When Pd6AlBBi in P-6 is calculated with PET-OMat-S (machine-learned potential), the volume is 15 Å³/atom. When Sr2RuNbO6 in I4/m (-0.75% biaxial strain in the (001) plane) is calculated with HSE06, the net moment is 0.1 μB/atom. When MgO (uniaxial strain ∥ [111]: +3%) is calculated with PBEsol+D3(BJ), the calculated smallest direct gap is 4.354 eV. As measured, unstrained MgO (magnesia, Fm-3m) has a band gap of 7.8 eV. We ran PET-OMat-S (machine-learned potential) on NaGaS2 in I4/mcm and found that its elastic constant C44 is 11.11 GPa, its Poisson's ratio (Hill average) is 0.311, its longitudinal speed of sound in a polycrystal is 3.971 km/s, its transverse speed of sound in a polycrystal is 2.080 km/s and its elastic Debye temperature is 251.9 K. We ran LDA (VWN) on SnGe3Te4 in C2/m (uniaxial strain ∥ [100]: -2.4%) (remark: doubtful: the gap is so narrow that the bands may be crossed or inverted) and found that its calculated band gap is 0.1 eV. When Co4PtNi2Al in R-3m is calculated with PBEsol, the volume is 11 Å³/atom. We ran mBJ on CdMnSe2 in Pm (+3% biaxial strain in the (100) plane) and found that its net moment is 0.0 μB/atom. When SnSi3 in P3 (on the lattice of GeSi3) is calculated with PBE, the mean distance to the nearest neighbour is 2.344 Å and the mean distance from the Sn site to its 4 nearest neighbours is 2.547 Å. When LaLuF6 in P2/m (cell parameters taken from YLuF6) is calculated with HSE06, the calculated band gap is 8.8 eV. When Ba2ZrHfO6 in P4/mmm is calculated with vdW-DF-C09, the mean electron mass is 0.48 m_e. When a sheet of V2O5 (+2.4% uniaxial strain along a shortest lattice vector) is calculated with PBE, the lattice constant a is 3.672 Å, the lattice constant b is 11.09 Å, the mean distance to the nearest neighbour is 1.707 Å, the height between the outermost atoms is 4.509 Å, the shortest distance from O to its first shell of neighbours is 1.578 Å and the longest distance from O to its first shell of neighbours is 1.986 Å. When Ir3Ga in Pm-3m is calculated with LDA, the calculated band gap is 0.0 eV.